compound, system, functional, remark, result
gaseous Fe(OH), name: hydroxoiron, ωB97M-V//ωB97X-D3(BJ), a ground state's spin is unsure, Fe 4s component of the MO emptied upon vertical ionization 76 %; O 2p component of the MO emptied upon vertical ionization 6 %; proportion of the orbital vacated on vertical ionisation lying outside the occupied shells of the free atoms 13 %; √⟨r²⟩ of the orbital emptied upon vertical ionization 1.7 angstrom
gaseous Fe(NO), name: nitrosyliron, ωB97M-V//ωB97X-D3(BJ), a ground state's spin is unsure; spin-contaminated, Fe 4s component of the MO emptied upon vertical ionization 76 %; N 2s component of the MO emptied upon vertical ionization 6 %; proportion of the orbital vacated on vertical ionisation lying outside the occupied shells of the free atoms 15 %; √⟨r²⟩ of the orbital emptied upon vertical ionization 1.6 angstrom